Simulation summary

crystal	space group	method	remark	excess enthalpy over a mechanical mixture of I4̄ In₅As₄Sb and I4̄ In₅P₄Sb [meV/atom]
In₅AsP₃Sb	P1	BLYP	doubtful: it includes the strain energy of another functional's geometry	1.920